DFT results

PBEsol at r2SCAN's lattice run on wurtzite aluminum nitride, complex formed by a missing N atom and a Si-for-Al substitution, charge state +1, Cs symmetry finished: mean Si–N distance (defect Si to 3 N neighbours) = 1.800 Å